## Lu$_2$Pt$_5$Si$_2$ (P4/mmm, no. 123)
hybrid DFT (HSE06) results
volume: 16.7 Å³ per atom